Computed values

With PET-OMAD-S (machine-learned potential), we obtain for HfCs₂Cl₄Br₂ (space group No. 139) an incompressibility of 11 GPa.

With PBEsol, we obtain for AlGaYLa (space group No. 216) an incompressibility of 63 GPa.